Computed values

Formula	Symmetry	Method	Result
Sr6Br5Cl7	Amm2	r2SCAN+rVV10	NN Sr–Cl separation 2.86 Å; NN Sr–Br separation 3.01 Å
Zn5Ga2Al4	C2/m	r²SCAN	interband contribution to ε2 at 0.5 eV 173; interband contribution to ε2 at 0.75 eV 137; interband contribution to ε2 at 1 eV 89; interband contribution to ε2 at 1.25 eV 72; interband contribution to ε2 at 1.5 eV 57; interband contribution to ε2 at 2 eV 31